Simulation summary

With PET-OMat-S (machine-learned potential), we obtain for Ag3In (P-3m1) (+2.4% biaxial strain in the (0001) plane, other dimensions held) (remark: without LO-TO splitting) a highest zone-center phonon frequency of 142 cm⁻¹. Calculations on ZnCdO2 (P3m1) (+3% isotropic strain within the (0001) plane) with PBE yield a volume of 14.9 Å³ per atom. Calculations on SnSi2 (P3m1) with GFN1-xTB (tight binding) yield a volume of 25.2 Å³ per atom. Calculations on Al2Ta7TiC6 (P3m1) (-1.5% (0001) biaxial strain, out-of-plane dimension fixed) with r²SCAN yield a mean distance to the nearest neighbour of 2.247 Å, a shortest distance from C to its first shell of neighbours of 2.098 Å and a longest distance from C to its first shell of neighbours of 2.230 Å. With SevenNet-0 (machine-learned potential), we obtain for Sc2YLaO6 (Cm) (+1% isotropic strain within the (001) plane) a volume of 13.7 Å³ per atom. With MACE-MPA-0+D3(BJ) (machine-learned potential), we obtain for InTlP2 (R3m) (+2% (11-20) biaxial strain, out-of-plane dimension fixed) a lowest optical phonon at the zone centre (negative if imaginary) of 46.39 cm⁻¹. Calculations on Al6P5As (P3m1) with SevenNet-0 (machine-learned potential) yield a lowest optical phonon at the zone centre (negative if imaginary) of 51.21 cm⁻¹. Calculations on Ca3AsSb (Pmm2) (+1% isotropic strain within the (001) plane) with PET-OMAD-S (machine-learned potential) yield a volume of 35.6 Å³ per atom. Calculations on ZnCdSe2 (P3m1) with PBEsol yield an elastic constant C13 of 38.36 GPa, an elastic constant C33 of 105.3 GPa, an elastic constant C44 of 16.95 GPa, a Poisson's ratio (Hill average) of 0.343, a longitudinal speed of sound in a polycrystal of 3.864 km/s and a transverse speed of sound in a polycrystal of 1.890 km/s. With PBEsol, we obtain for TiSiO4 (titanium orthosilicate) (P-6m2) a theoretical band gap of 3.90 eV. With r2SCAN+rVV10, we obtain for NbReS2Se2 (P-6m2) (+1.5% biaxial strain in the (0001) plane) a density of states within about 0.2 eV of the Fermi level of 0.666 states/eV per atom. With rev-vdW-DF2, we obtain for SnGeSe2 (Pmc2_1) (+2% uniaxial strain parallel to [100]) a lattice constant a of 4.111 Å, a lattice constant b of 4.375 Å, a lattice constant c of 11.31 Å, a density of 5.704 g/cm³, a mean distance to the nearest neighbour of 2.644 Å and a shortest distance from Sn to its first shell of neighbours of 2.823 Å. With PBE, we obtain for NiAgSbBr (R3m) (P = 4.5 GPa) a lattice constant a of 3.544 Å, a lattice constant c of 22.91 Å, a density of 7.362 g/cm³, a mean distance to the nearest neighbour of 2.554 Å and a mean distance from the Sb site to its 3 nearest neighbours of 2.540 Å. Calculations on PbSiC2 (R3m) with SevenNet-0 (machine-learned potential) (remark: without LO-TO splitting) yield a highest zone-center phonon frequency of 694 cm⁻¹. With r²SCAN, we obtain for a 2D slab of SnGeHf2O6 a mean electron effective mass of 1.23 electron masses. Calculations on AlInCu2O4 (P-3m1) with MACE-MPA-0 (machine-learned potential) yield a bulk modulus of 130 GPa. Calculations on Ta5Ge3 (P6_3/mcm) with PBE (remark: doubtful) yield a density of states within about 0.4 eV of the Fermi level of 0.651 states/eV per atom. Calculations on PtCrK4F12 (R-3m) (+1.5% (0001) biaxial strain, out-of-plane dimension fixed) with HSEsol yield a net magnetic moment of 0.11 μB per atom. With PBEsol, we obtain for W2VGe3Si3 (Cm) (-3% isotropic strain within the (001) plane) a longest distance from Ge to its first shell of neighbours of 2.719 Å and a strain normal to the (001) plane of 1.215 %. With PBEsol, we obtain for GaInZnTe4 (C2) (+3% (001) biaxial strain, out-of-plane dimension fixed) (remark: doubtful: it relaxed to a cell whose proportions differ from the given one's by over 8%) a hole mass (harmonic mean over directions) of 0.178 m_e, an energy relative to the unstrained cell of 12.34 meV/atom and a mean in-plane stress, positive in tension of 2.022 GPa. With PBE, we obtain for InAg2 (Pmm2) (+2.4% isotropic strain within the (100) plane) a volume of 20.7 Å³ per atom. With EAM (force field), we obtain for AlCo2Ti (P4/mmm) (remark: doubtful: it relaxed to a cell whose proportions differ from the given one's by over 8%) a volume of 13.9 Å³ per atom. Calculations on a 2D slab of ZrSe2 (zirconium(IV) selenide) with PBE yield a lowest optical phonon at the zone centre (negative if imaginary) of 94.38 cm⁻¹. With PBE, we obtain for ZrNbFe4 (F-43m) a formation energy of -0.20 eV per atom. With PBE, we obtain for Ta2O5 (Cm) a hole mass (harmonic mean over directions) of 2.265 m_e. With PBE+D3(BJ), we obtain for In7P5As2 (R3m) (+1.5% (0001) biaxial strain, out-of-plane dimension fixed) an energy relative to the unstrained cell of 5.328 meV/atom and a mean in-plane stress, positive in tension of 2.062 GPa. Calculations on AlGaN2 (P3m1) (-1.5% isotropic strain within the (0001) plane) with HSE06@PBE yield a theoretical smallest direct gap of 3.794 eV. Calculations on Al2Y2La2O9 (P3m1) with r²SCAN yield a density of 5.545 g/cm³, a mean distance to the nearest neighbour of 2.142 Å, a lattice constant a of 3.604 Å, a lattice constant c of 17.40 Å and a mean distance from the Al site to its 4 nearest neighbours of 2.017 Å. With PBE, we obtain for α-manganese sulphate (+1.6% uniaxial strain parallel to [010]) a longest distance from S to its first shell of neighbours of 1.513 Å and a mean transverse strain of -0.374 %. Calculations on NiRuGe2 (P4/mmm) with PBEsol yield a resistivity times mean free path, ρλ (in the basal plane) of 9.834 10⁻¹⁶ Ω m² and a resistivity times mean free path, ρλ (along c) of 13.77 10⁻¹⁶ Ω m². Calculations on Al2CuNi (P4/mmm) (+1.2% isotropic strain within the (001) plane) with PBEsol (remark: doubtful) yield a strain normal to the (001) plane of -1.528 %. With PBE+D3(BJ), we obtain for Se (elemental selenium) (P3_121) (+3% isotropic strain within the (0001) plane) a lattice constant a of 4.181 Å, a lattice constant c of 5.055 Å, a density of 5.139 g/cm³, a mean distance to the nearest neighbour of 2.431 Å, a shortest distance from Se to its first shell of neighbours of 2.431 Å and a longest distance from Se to its first shell of neighbours of 2.431 Å. Experiment gives unstrained Se (hexagonal (gray, γ), P3121) a = 4.35, c = 4.96 Å (291 K). Experiment gives unstrained Se (metallic, P3121) a density of 4.79 g/cm³ (298 K).